Crystal	Symmetry	System	Theory	Remark	Result
WC-type WN	-	uniaxial strain ∥ [0001]: +3%	TPSS	-	electronic density of states near the Fermi level (within about 0.2 eV) 0.538 states/eV per atom; average electron speed at the Fermi level 6.999 10⁵ m/s
AgCu2	Cmcm	-	PBEsol	-	electronic density of states near the Fermi level (within about 0.2 eV) 0.307 states/eV per atom
W2GaC	R-3m	-	MS2	-	electronic density of states near the Fermi level (within about 0.2 eV) 0.788 states/eV per atom; average electron speed at the Fermi level 3.609 10⁵ m/s
CoTi3Hf3SeS	No. 174	-	PBEsol	-	electronic density of states near the Fermi level (within about 0.2 eV) 0.612 states/eV per atom
hexagonal C40 TiSi2	-	external pressure of 4.5 GPa	WC	-	electronic density of states near the Fermi level (within about 0.2 eV) 0.389 states/eV per atom
1T-PtSe2	No. 164	-	LAK	-	electronic density of states near the Fermi level (within about 0.2 eV) 0.096 states/eV per atom
rhombohedral Bi	-	+2.25% shear deformation between [1-100] and [11-20]	AM05	doubtful: the k-mesh, or the interpolation on it, may be too coarse	electronic density of states near the Fermi level (within about 0.2 eV) 0.117 states/eV per atom
GaFe6Ge2	No. 189	-	PBEsol	-	electronic density of states near the Fermi level (within about 0.2 eV) 0.869 states/eV per atom; spin polarization around the Fermi energy -43.24 %; polycrystalline shear modulus in the Voigt-Reuss-Hill approximation 40.65 GPa; E_VRH 112.9 GPa; C11 255.9 GPa; C12 148.8 GPa
Co4MnTi	No. 216	-	TPSS	doubtful	electronic density of states near the Fermi level (within about 0.2 eV) 0.907 states/eV per atom; spin polarization around the Fermi energy -56.79 %; maximum local spin moment 3.503 Bohr magnetons
FeMn5	No. 8	(100) in-plane biaxial strain of +1.6%, no out-of-plane cell relaxation	HSE06	-	electronic density of states near the Fermi level (within about 0.2 eV) 0.507 states/eV per atom; E_strain 11.03 meV/atom; average in-plane normal stress (+ tensile, − compressive) 10.43 GPa
In4NAs3	No. 25	+0.75% isotropic strain within the (001) plane	vdW-DF3-opt2	-	electronic density of states near the Fermi level (within about 0.2 eV) 0.045 states/eV per atom
UPtSn	F-43m	-	r2SCAN+SOC	-	electronic density of states near the Fermi level (within about 0.2 eV) 1.780 states/eV per atom; maximum local spin moment 1.927 Bohr magnetons; maximum absolute site-resolved orbital moment m_orb 1.701 Bohr magnetons
Zr2WSi2	P4/mbm	+2.4% biaxial strain in the (001) plane, other dimensions held	r²SCAN	-	electronic density of states near the Fermi level (within about 0.2 eV) 0.315 states/eV per atom; E_strain 26.37 meV/atom; average in-plane normal stress (+ tensile, − compressive) 9.796 GPa
IrRu5	Cmmm	at 9 GPa	r²SCAN	-	electronic density of states near the Fermi level (within about 0.2 eV) 0.928 states/eV per atom
Sb2B3N5	I-4m2	-	AM05	-	electronic density of states near the Fermi level (within about 0.2 eV) 0.134 states/eV per atom
SnHgZr2	No. 123	-	LDA	-	electronic density of states near the Fermi level (within about 0.2 eV) 0.755 states/eV per atom; average electron speed at the Fermi level 4.095 10⁵ m/s
ZnSc3	No. 221	-	r²SCAN	-	electronic density of states near the Fermi level (within about 0.2 eV) 1.439 states/eV per atom; average electron speed at the Fermi level 1.878 10⁵ m/s; polycrystalline shear modulus in the Voigt-Reuss-Hill approximation 36.84 GPa; E_VRH 92.24 GPa; C11 98.75 GPa; C12 43.63 GPa
SnNi7	No. 225	external pressure of 3 GPa	r²SCAN	-	electronic density of states near the Fermi level (within about 0.2 eV) 0.987 states/eV per atom; spin polarization around the Fermi energy -65.71 %; maximum local spin moment 0.840 Bohr magnetons
Ti2TaSiC4	No. 156	-1.5% isotropic strain within the (10-10) plane	AM05	-	electronic density of states near the Fermi level (within about 0.2 eV) 0.283 states/eV per atom
alpha′-InAg3	-	under uniaxial strain of +2.4% in the [110] direction, other dimensions fixed	vdW-DF2	-	electronic density of states near the Fermi level (within about 0.2 eV) 0.358 states/eV per atom; average electron speed at the Fermi level 10.72 10⁵ m/s; E_strain 1.706 meV/atom; axial stress under uniaxial loading (tensile positive) 1.129 GPa
CuBa2O3	No. 71	+3.6% isotropic strain within the (001) plane	PBEsol	-	electronic density of states near the Fermi level (within about 0.2 eV) 0.118 states/eV per atom; E_strain 17.84 meV/atom; average in-plane normal stress (+ tensile, − compressive) 4.642 GPa
Ga2Mn2Si	No. 164	(0001) in-plane biaxial strain of -3%, no out-of-plane cell relaxation	LDA	-	electronic density of states near the Fermi level (within about 0.2 eV) 0.835 states/eV per atom; spin polarization around the Fermi energy -23.71 %; maximum local spin moment 1.173 Bohr magnetons; MAE (positive for easy axis) 0.069 meV/atom; magnetocrystalline anisotropy constant K (K > 0 for an easy axis) 0.883 MJ/m³; orbital magnetic moment μL of the most magnetic species 0.028 Bohr magnetons
InFe3	No. 223	lattice fixed to that of Fe3Cd	LDA	-	electronic density of states near the Fermi level (within about 0.2 eV) 0.654 states/eV per atom; spin polarization around the Fermi energy -31.54 %; maximum local spin moment 2.357 Bohr magnetons
WMn2B4	Immm	-	PBEsol	-	electronic density of states near the Fermi level (within about 0.2 eV) 0.339 states/eV per atom; spin polarization around the Fermi energy -36.13 %; maximum local spin moment 1.701 Bohr magnetons